Computed values

HISS + one-dimensional multiphonon theory with HSE06 coupling gives Mn on Ga's site in InGaZnO4 (space group P2/m) (with its cations ordered, net spin 4 μB at charge 0 and 5 μB at charge -1) (remark: such values missed their lab check badly, and real capture can be far faster) a direct multiphonon capture cross-section at 300 K (electron capture at charge 0) of 1.4e-16 cm². DD-r2SCAN + one-dimensional multiphonon theory with HSE06 coupling predicts that interstitial Cu in monoclinic hafnium oxide (M$_{tot}$ = 1 μ_B at q = 0, M$_{tot}$ = 0 μ_B at q = -1) (remark: one charge is never the lowest (negative U); such values missed their lab check badly, and real capture can be far faster) has a direct multiphonon capture cross-section at 300 K (electron capture at charge 0) of 1.2e-14 cm². HISS + one-dimensional multiphonon theory with HSE06 coupling predicts that Ir incorporated on the Si sublattice in low quartz (silica) (N↑ − N↓ equivalent to 0 μB at q = +1 and 1 μB at q = 0, higher-lying local minimum at q = 0) (remark: such values missed their lab check badly, and real capture can be far faster) has a direct multiphonon capture cross-section at 300 K (hole capture at charge 0) of 3.6e-20 cm². HSE06 + one-dimensional multiphonon theory gives interstitial Ag in wurtzite gallium nitride (space group P6$_{3}$mc) (M$_{tot}$ = 1 μ_B at q = +2, M$_{tot}$ = 0 μ_B at q = +1) (remark: such values missed their lab check badly, and real capture can be far faster) a direct multiphonon capture cross-section at 300 K (hole capture at charge +1) of 5.8e-18 cm², a direct multiphonon capture cross-section at 150 K (hole capture at charge +1) of 1.2e-18 cm², a direct multiphonon capture cross-section at 450 K (hole capture at charge +1) of 1.2e-17 cm², a direct multiphonon capture coefficient at 300 K (hole capture at charge +1) of 5.8e-11 cm³/s and an activation energy of the capture cross-section near 300 K (hole capture at charge +1) of 0.05 eV. r2SCAN + one-dimensional multiphonon theory with HSE06 coupling predicts that interstitial Fe in 4H-silicon carbide (N↑ − N↓ equivalent to 3 μB at q = +1 and 2 μB at q = 0, higher-lying local minimum at q = +1) (remark: the carrier changes its orbital on the way; from an extrapolated curve; other routes probably dominate; such values missed their lab check badly, and real capture can be far faster) has a direct multiphonon capture cross-section at 300 K (electron capture at charge +1) of 2.1e-20 cm² and a direct multiphonon capture cross-section at 300 K (hole capture at charge 0) of 2.5e-19 cm². DD-r2SCAN + one-dimensional multiphonon theory with HSE06 coupling predicts that Hg incorporated on the Al sublattice in wurtzite aluminum nitride (space group P6$_{3}$mc) (M$_{tot}$ = 1 μ_B at q = 0, M$_{tot}$ = 0 μ_B at q = -1) (remark: from an extrapolated curve; other routes probably dominate; near or past the s-wave limit, so it only shows fast capture; such values missed their lab check badly, and real capture can be far faster) has a direct multiphonon capture cross-section at 300 K (hole capture at charge -1) of 6e-17 cm². HISS + one-dimensional multiphonon theory with HSE06 coupling predicts that Fe incorporated on the Si sublattice in beta-silicon nitride (M$_{tot}$ = 4 μ_B at q = 0, M$_{tot}$ = 5 μ_B at q = -1) (remark: the spin is unsure; may be a broken-symmetry spin state; from an extrapolated curve; near or past the s-wave limit, so it only shows fast capture; such values missed their lab check badly, and real capture can be far faster) has a direct multiphonon capture cross-section at 300 K (hole capture at charge -1) of 7.1e-14 cm². r2SCAN + one-dimensional multiphonon theory with HSE06 coupling predicts that Te incorporated on the O sublattice in beta-gallium oxide (space group C2/m) (O site with 3 Ga ligands, mean bond length 1.91 Å, net spin moment 0 μB when the charge is +4 and 1 μB when it is +3) (remark: the same atoms are lower as another defect; a lower electronic state was found; one charge is never the lowest (negative U); one vibration describes it poorly; from an extrapolated curve; such values missed their lab check badly, and real capture can be far faster) has a direct multiphonon capture cross-section at 300 K (electron capture at charge +4) of 6.7e-14 cm². DD-r2SCAN + one-dimensional multiphonon theory with HSE06 coupling gives the N–vacancy pair (N$_{\mathrm{Si}}$–V$_{\mathrm{Si}}$) in diamond cubic silicon (space group Fd-3m) (M$_{tot}$ = 1 μ_B at q = 0, M$_{tot}$ = 0 μ_B at q = -1) (remark: the spin is unsure; a lower electronic state was found; such values missed their lab check badly, and real capture can be far faster) a direct multiphonon capture cross-section at 300 K (electron capture at charge 0) of 2.2e-14 cm². r2SCAN + one-dimensional multiphonon theory with HSE06 coupling gives the Si vacancy in zinc blende Si$_{0.5}$Ge$_{0.5}$ (space group F-43m) (ordered compound, not a random alloy, M$_{tot}$(q = -1) = 3 μB, M$_{tot}$(q = -2) = 2 μB) (remark: the spin is unsure; from an extrapolated curve; other routes probably dominate; such values missed their lab check badly, and real capture can be far faster) a direct multiphonon capture cross-section at 300 K (hole capture at charge -2) of 4e-20 cm². DD-r2SCAN + one-dimensional multiphonon theory with HSE06 coupling predicts that interstitial Ir in α-alumina (space group R-3c) (M$_{tot}$ = 0 μ_B at q = -1, M$_{tot}$ = 1 μ_B at q = -2) (remark: the same atoms are lower as another defect; one vibration describes it poorly; such values missed their lab check badly, and real capture can be far faster) has a direct multiphonon capture cross-section at 300 K (electron capture at charge -1) of 2.5e-17 cm². HISS + one-dimensional multiphonon theory with HSE06 coupling gives N incorporated on the O sublattice in wurtzite zinc oxide (M$_{tot}$ = 2 μ_B at q = +1, M$_{tot}$ = 1 μ_B at q = 0) (remark: one charge is never the lowest (negative U); near or past the s-wave limit, so it only shows fast capture; such values missed their lab check badly, and real capture can be far faster) a direct multiphonon capture cross-section at 300 K (hole capture at charge 0) of 5.8e-14 cm². HSE06 + one-dimensional multiphonon theory gives the O vacancy in HfSiO$_{4}$ (hafnium silicate) (space group I4$_{1}$/amd) (M$_{tot}$ = 1 μ_B at q = -1, M$_{tot}$ = 0 μ_B at q = -2) (remark: one charge is never the lowest (negative U); the spin is unsure; a lower electronic state was found; the repulsion is overstated; such values missed their lab check badly, and real capture can be far faster) a direct multiphonon capture cross-section at 300 K (electron capture at charge -1) of 8.7e-19 cm², a direct multiphonon capture cross-section at 150 K (electron capture at charge -1) of 5.9e-20 cm², a direct multiphonon capture cross-section at 450 K (electron capture at charge -1) of 2.8e-18 cm², a direct multiphonon capture coefficient at 300 K (electron capture at charge -1) of 4.1e-12 cm³/s and an activation energy of the capture cross-section near 300 K (electron capture at charge -1) of 0.08 eV.